Formula  Space group  Method  Result
La₃As₂Se  #164  r2SCAN+rVV10  La–As nearest-neighbor distance 3.01 angstrom; La–Se nearest-neighbor distance 3.12 angstrom
W₃Ti₂Si₄  #14  r2SCAN  shortest Si–Si distance 2.41 angstrom; W–Si nearest-neighbor distance 2.43 angstrom; Ti–Si nearest-neighbor distance 2.59 angstrom
PdPtSb6  C2/m  r2SCAN+rVV10  Pd–Sb nearest-neighbor distance 2.69 angstrom; Pt–Sb nearest-neighbor distance 2.69 angstrom
LiAt·H₂O  #51  r2SCAN+rVV10  O–H nearest-neighbor distance 0.98 angstrom; Li–O nearest-neighbor distance 2.05 angstrom; H–At nearest-neighbor distance 2.75 angstrom
C₁₂H₁₆Cl₃N₈Rh  #2  r2SCAN+rVV10  N–H nearest-neighbor distance 1.02 angstrom; C–H nearest-neighbor distance 1.07 angstrom; C–N nearest-neighbor distance 1.34 angstrom; Rh–N nearest-neighbor distance 2.04 angstrom; H–Cl nearest-neighbor distance 2.11 angstrom; Rh–Cl nearest-neighbor distance 2.34 angstrom
IrScCa₂O₆  #14  r2SCAN  Ir–O nearest-neighbor distance 1.96 angstrom; Sc–O nearest-neighbor distance 2.07 angstrom; Ca–O nearest-neighbor distance 2.34 angstrom
LiAuIn2Se4  I-42m  r2SCAN+rVV10  Li–Se nearest-neighbor distance 2.50 angstrom; Au–Se nearest-neighbor distance 2.60 angstrom; In–Se nearest-neighbor distance 2.60 angstrom
Sr2Pt4CuAl3  P-4m2  r2SCAN  Pt–Al nearest-neighbor distance 2.50 angstrom; Pt–Cu nearest-neighbor distance 2.56 angstrom; Sr–Pt nearest-neighbor distance 3.30 angstrom
HfNaCsF₆  #163  r2SCAN  Hf–F nearest-neighbor distance 2.01 angstrom; Na–F nearest-neighbor distance 2.30 angstrom; Cs–F nearest-neighbor distance 3.02 angstrom
SnBaF₄  #38  r2SCAN  Sn–F nearest-neighbor distance 2.21 angstrom; Ba–F nearest-neighbor distance 2.69 angstrom
Li₈PoO₆  #148  r2SCAN  Li–O nearest-neighbor distance 1.88 angstrom; Po–O nearest-neighbor distance 2.26 angstrom
Tm₃SmLi₄Te₈  #166  r2SCAN+rVV10  Li–Te nearest-neighbor distance 2.98 angstrom; Tm–Te nearest-neighbor distance 3.04 angstrom; Sm–Te nearest-neighbor distance 3.10 angstrom
Re₂P₅  #2  r2SCAN  shortest P–P distance 2.10 angstrom; Re–P nearest-neighbor distance 2.27 angstrom
C₃H₁₆As₂N₂O₈  #15  r2SCAN+rVV10  H–O nearest-neighbor distance 1.01 angstrom; H–N nearest-neighbor distance 1.03 angstrom; C–H nearest-neighbor distance 1.09 angstrom; As–O nearest-neighbor distance 1.65 angstrom
Ir₃YSi₇  #167  r2SCAN  Ir–Si nearest-neighbor distance 2.44 angstrom; Y–Ir nearest-neighbor distance 3.07 angstrom
Th4Cm3O14  C2/m  r2SCAN  closest curium–oxygen separation 2.36 angstrom; Th–O nearest-neighbor distance 2.39 angstrom